Computed values

Crystal, Space group, Case, Theory, Remark, Result
monoclinic HfO2, P21/c, "Os on Hf's site, charge -3, spin 1/2, about C1 symmetry, nucleus: O with 1 Os at 1.97 Å and 2 Hf at 1.98 to 2.10 Å, 1.97 Å from the atom with the most spin", HSE06, this charge is never the stable one, isotropic part of the ¹⁷O hyperfine tensor -3.02 MHz; electron–nuclear dipolar coupling constant T for ¹⁷O (A∥ = A_iso + 2T) -10.3 MHz; ¹⁷O CQ -2.29 MHz; η 0.48; net spin within the atom's Voronoi cell 0.071 electrons; l = 0 projected spin population in the atom's PAW sphere 0.001 electrons
reaction [Ga(H2O)6]³⁺ + C8H4O4²⁻ ⇌ [Ga(C8H4O4)(H2O)4]⁺ + 2 H2O in aqueous solution, -, "ligand, in any protonation state: phthalate", ωB97M-V/SMD//B3LYP-D4 with 12 explicit outer waters, this method missed its lab check; the method's mean absolute error on like measurements is 2.5 log units, decadic logarithm of the complexation constant at 25 °C 3.8; ΔG°_rxn(25 °C) -21.7 kJ/mol
corundum (Al2O3), -, titanium at an interstitial site, DD-RSH-CAM, a lower state may be missing; less sure for a partly filled d or f shell; the host's gap may be too wide; this method missed its lab check, ε(0/2−) − Ev 9.09 eV; Ec − ε(0/2−) 0.90 eV
MgO, Fm-3m, "Ti on Mg's site next to a vacancy of Mg, charge -1, spin 1/2, about Cs symmetry, nucleus: Ti with 6 O at 1.95 to 2.17 Å, part of the defect and with the most spin", PBEsol on HSE06 geometries, "transition-metal guests' couplings missed their lab check; much of the isotropic part may be the PAW potential's error; the orbital term is left out, and may be large", ⁴⁷Ti isotropic hyperfine coupling constant 35.1 MHz